Formula & Symmetry & Method & Spin magnetic moment of Ti [Bohr magnetons] \\
\hline
Pd2TiIn & Fm-3m & RPBE & 0.00 \\